{"formula": "unpassivated surface of amorphous Al2O3", "case": "etch step *AlF2 + HF(g) → *AlF2-F + H (on 1 O), where F is shared with Al (HF splitting its H-F bond; once the site has reacted with 2 HF), at a site with one Al that starts bonded to F at 1.67, F at 1.75, O at 1.87, O at 1.89 and O at 1.94 Å, 1.11 nm² cell", "xc": "r²SCAN+rVV10", "remark": "one patch of a glass that a learned potential made; the molecule first splits at other atoms; the saddle covers only a later part of the step", "zero-point correction to the activation barrier (from an intermediate) [eV]": -0.04, "zero-point energy correction to the TS energy with respect to the isolated reactants [eV]": 0.06}
{"formula": "ZrSiO4", "sg": "I4_1/amd", "case": "P_Si–Va_Zr pair, charge -1, atom: Zr with 7 O at 2.08 to 2.22 Å, 3.5 Å from the defect", "xc": "HSE06 ΔSCF on r²SCAN geometries", "remark": "such values missed their lab check, which had only other elements", "Zr 3d BE shift vs. pristine crystal [eV]": -0.03}
{"formula": "wurtzite AlN co-doped with B (4.17% of cation sites) and Lu (4.17% of cation sites)", "case": "zero stress, single Al44B2Lu2N48 SQS, lowest-energy unconstrained switching path found, 48 f.u. reversed", "xc": "LDA", "remark": "not checked against measurements", "energy barrier for polarization reversal [meV per formula unit]": 84.6}
{"formula": "Si/Ti-terminated TiSi(210) with one Ti atom 0.4 Å below the surface replaced by W", "case": "axis convention b < c < a", "xc": "rev-vdW-DF2", "remark": "this method missed its lab check on pure metals; not fully relaxed", "substitution energy of W for Ti relative to bulk W and bulk Ti [eV]": 1.19, "E_segr from a like site at 5.1 Å depth to this site (negative if exothermic) [eV]": -0.20}
{"formula": "reaction AlH(CH3)2* → Al(CH3)2* + H* on Al-terminated θ-CuAl2(001) precovered with 2.2 dmap per nm²", "case": "1.83 nm² cell, dmap: 1-dimethylamino-2-propoxide", "xc": "harmonic transition-state theory on optB88-vdW//rev-vdW-DF2", "remark": "the same calculation in rev-vdW-DF2 missed its lab check on clean surfaces' barriers; the layer rearranges into a higher form than its reference, and a lower one may exist; the surface itself rearranges", "log₁₀ of the forward rate constant kf (s⁻¹) at 200 °C": 7.7, "log₁₀ of the forward rate constant kf (s⁻¹) at 300 °C": 8.7, "log₁₀ of the forward rate constant kf (s⁻¹) at 400 °C": 9.4}
{"formula": "perovskite BaZrO3 with 2 Ta substituting for Zr and 1 Ba vacancy per 8 formula units", "case": "lowest-energy arrangement found, stress-free relaxation, SG R-3m, pseudocubic axes chosen so a ≤ b ≤ c, single domain at 0 K with strain fixed", "xc": "GGA-PBEsol", "remark": "the same calculation in r2SCAN+rVV10 missed its lab check", "isotropic average of the static dielectric tensor": 67.7, "static k-value in the a direction": 67.7, "static dielectric tensor component εbb": 67.7, "static dielectric constant along c": 67.7}
{"formula": "Y-doped wurtzite ZnO with Y on 12.5% of cation sites and charge-compensating vacancies on 6.25% of cation sites", "case": "zero stress, single Zn39Y6O48 SQS, lowest-energy unconstrained switching path found, 48 f.u. reversed", "xc": "r²SCAN+rVV10", "average volume per cation in the transition-state structure [Å3]": 24.28, "c/a ratio in the transition-state geometry": 1.599, "calculated E_gap (at the transition state) [eV]": 1.2}
{"formula": "chlorinated (-111) facet of m-HfO2 carrying 9.2 Cl per square nanometre", "case": "top Hf atom (originally bonded to 4 O and 3 Cl) carrying 4 NH2 (the surface has 4 Cl fewer), in-plane supercell area: 1.31 nm2", "xc": "r²SCAN+rVV10", "remark": "includes the strain of a crowded layer", "Bader charge on Hf [e]": 2.57, "sum of the Bader charges of the ligands [e]": -2.39, "Δz(Hf), outward positive [angstrom]": 2.26, "shortest Hf–surface bond length [angstrom]": 2.27, "number of bonds anchoring the hafnium atom to the surface that remain": 1}
{"formula": "gaseous S(OMe)2", "case": "name: dimethoxosulfur", "xc": "G0W0@ωB97X-D3(BJ)//ωB97X-D3(BJ)", "binding energy of the occupied level numbered 1 from the HOMO, degenerate sets counted once [eV]": 8.8, "binding energy of the occupied level numbered 2 from the HOMO, degenerate sets counted once [eV]": 11.3, "binding energy of the occupied level numbered 3 from the HOMO, degenerate sets counted once [eV]": 11.3, "binding energy of the occupied level numbered 4 from the HOMO, degenerate sets counted once [eV]": 13.2, "binding energy of the occupied level numbered 5 from the HOMO, degenerate sets counted once [eV]": 14.6, "binding energy of the occupied level numbered 6 from the HOMO, degenerate sets counted once [eV]": 15.7}
{"formula": "a free-standing (-111) film of 6 cation layers cut from monoclinic (P21/c) Hf0.5Zr0.5O2", "case": "Hf and Zr in alternate planes, with 2 H2O taken up on each face, doped with 1 Sr for Hf and 1 O vacancy per 44 Å² cell, dopants in the second cation layer at the face with the higher vacuum level before doping", "xc": "one-shot HSE06 on r²SCAN+rVV10 orbitals and geometries", "remark": "the same calculation in r2SCAN+rVV10 missed its lab check", "segregation energy from the film center, negative if favorable [eV per Sr]": -0.173}
{"formula": "Ta_3 on clean RuO2(110)", "case": "lowest-energy configuration found, surface reaction allowed", "xc": "r²SCAN+rVV10", "remark": "this method missed its lab check; an atom lies within the surface; it reacts with the surface, and a lower structure may well be missing; the slab's magnetism may be an artefact", "energy per atom to break the cluster up completely into isolated adatoms on the surface [eV]": -0.47}
{"formula": "a-Si3N4 surface at coverages of 4.3 nm⁻² for NH2 and 4.3 nm⁻² for NH", "case": "etch step (*N)Si(OH)3 + H2O(g) → *NH + Si(OH)4(g) (H2O breaking the last Si-N back bond; once the site has reacted with 2 H2O), scission of the 1.75 Å bond at the Si with starting bonds Si-O 1.62, 1.64, 1.64 Å and Si-N 1.75 Å, in-plane cell area 1.16 nm²", "xc": "r²SCAN+rVV10", "remark": "this method missed its lab check on barriers; its edge-sharing tetrahedra may be unusually reactive; one patch of a glass that a learned potential made; one site of one small amorphous model; the surface is metastable, as it has a lower form", "Ea (from the adsorbed state) [eV]": 1.66}
{"formula": "(Zn, Sn) co-doped layered hexagonal GaN with 12.5% Zn and 12.5% Sn on the cation sites, layers held flat", "case": "stress-free, Ga36Zn6Sn6N48 SQS supercell, one configuration", "xc": "r²SCAN", "remark": "not checked against measurements", "a [angstrom]": 3.352, "cell length c [angstrom]": 4.819}
{"formula": "HfN", "sg": "Fm-3m", "case": "tin interstitial migration", "xc": "optB86b-vdW on r²SCAN geometries", "remark": "not checked against measurements", "migration barrier in all three dimensions [eV]": 3.19, "dissolution energy of Sn at the rate-limiting saddle point (reference: bulk tin) [eV]": 16.16, "energy cost of the true interstitial over the most stable form, where it replaces a host atom on its site [eV]": 2.84, "interstitial migration energy Em along a path that never takes a substitutional site [eV]": 0.42}
{"formula": "cubic Y2O3", "sg": "Ia-3", "case": "Hf on Y's site next to interstitial O, charge -1, C1 symmetry, local vibrational mode: the 2nd highest of 3", "xc": "PBEsol at r²SCAN's lattice", "remark": "its lab check passed, but had no case like this; may lie within the host's longitudinal optical band", "mode frequency (harmonic) [cm^-1]": 614}
{"formula": "V_O + H near the interface of a-Al2O3 on a-SiO2", "case": "z = 2.1 Å into amorphous Al2O3, with z = 0 at interface 1", "xc": "HISS", "remark": "one site in one model; shallow levels aren't counted; the passivant doesn't stay bonded at the defect; the defect moves or rebonds away from this site; includes a wider rearrangement of the stack; its depth differs with its charge", "stable defect charge at EF − EV = 0, with EV that of a-Al2O3 [e]": 3, "charge state of lowest formation energy at the conduction band minimum of amorphous Al2O3 [e]": -1}
{"formula": "amorphous phase of In-Ga-Zn-O with 3:2:1 cation stoichiometry", "case": "Ga atom (bonded to 5 O; 3.75 Å from the defect) at interstitial H (charge -1; as H on metal; nearest metals Ga at 1.5 Å, In at 2.3 Å, Ga at 3.4 Å, Ga at 3.7 Å and Zn at 3.8 Å)", "xc": "r²SCAN", "remark": "such values missed their lab check; a learned potential made the glass; usually not the lowest form at this charge; includes a lasting rearrangement of the glass", "C_Q (e²qQ/h) of ⁷¹Ga [MHz]": 13.4, "asymmetry parameter η of the electric field gradient tensor": 0.82}
{"formula": "the product complex of the gas-phase protolysis Nb((CH3)3CN)(N(CH3)2)3 + CH3OH → Nb((CH3)3CN)(N(CH3)2)2(CH3O) + HN(CH3)2", "case": "singlet", "xc": "ωB97X-D3(BJ)", "S − S(separated reactants) at 298 K and 1 bar [J/(mol K)]": -168.9, "Hirshfeld partial charge summed over the first reactant's atoms [e]": 0.16}
{"formula": "elementary step HI_ad → H_ad + I_ad on the Rh(111) surface in the presence of 9.9 coadsorbed CO per nm²", "case": "periodic surface cell of 1.01 square nanometres", "xc": "rev-vdW-DF2", "remark": "not checked against measurements; the layer rearranges into a higher form than its reference, and a lower one may exist", "reaction energy at infinite separation of the adsorbed species [eV]": -0.98}
{"formula": "wurtzite GaN", "sg": "P6_3mc", "case": "Ca_Ga–Zn_Ga pair, charge -1, spin 1/2, about Cs symmetry, nucleus: Zn with 4 N at 2.00 to 2.03 Å, part of the defect, 2.03 Å from the atom with the most spin", "xc": "DD-PBE0 on HSE06 geometries", "remark": "the isotropic part lacks core polarization", "isotropic part of the zinc-67 hyperfine coupling [MHz]": -22.7, "axial hyperfine parameter b(⁶⁷Zn) (where A∥ = a + 2b) [MHz]": 3.03}
{"formula": "perovskite SrZrO3:(La,K) with 1 La and 1 K on the Sr sublattice, 8 formula units", "case": "lowest-energy configuration found, zero stress, space group Pm, pseudocubic axes a ≤ b ≤ c, single-domain response at 0 K and constant strain", "xc": "GGA-PBEsol", "remark": "the same calculation in r2SCAN+rVV10 missed its lab check; the cell is polar, so this may be a frozen ferroelectric's response", "smallest eigenvalue of the static dielectric tensor": 32.8, "intermediate principal value of the static permittivity tensor": 37.1, "maximum principal static relative permittivity": 38.8}
{"formula": "substitutional Sc on one Si site 5.3 Å below the Si-terminated ZrSi2(021) surface", "case": "lattice parameters c < a < b", "xc": "RPBE on rescaled rev-vdW-DF2 geometries", "remark": "the same calculation in rev-vdW-DF2 missed its lab check on pure metals", "substitution energy of Sc for Si relative to bulk Sc and bulk Si [eV]": 1.52}
{"formula": "O vacancy in the vicinity of the a-SiO2/a-HfO2 interface", "case": "0.6 Å into the amorphous HfO2 from interface 2, total charge 0, reaction: the O vacancy + H2 → 2 H on its cations", "xc": "r²SCAN+rVV10", "remark": "one path at one site in one model; not checked against measurements", "forward reaction barrier [eV]": 0.36, "Ea,rev [eV]": 2.04, "reaction energy ΔEr (EFS − EIS) [eV]": -1.67}
{"formula": "α-cristobalite SiO2(101) with a single-silanol density of 4.9 nm⁻²", "case": "band of the O-H stretch of hydrogen-bonded OH bonded to Si (the lower in wavenumber of 2 such; one mode per cell) at the reacting site before the step Zr-O-H* + HfCl4 → Zr-O-HfCl3* + HCl (earlier: ZrCl4 binds at O-H and loses Cl as HCl, then H2O replaces the grafted group's Cl with OH, releasing HCl (three times)), slab model with a cell area of 1.6 nm²", "xc": "r²SCAN+rVV10", "average interatomic distance in the bonds that stretch [angstrom]": 0.984, "Cartesian interatomic force constant along the bond [eV/Å²]": 39.1, "hydrogen-bonding distance r(H···O) [angstrom]": 1.77}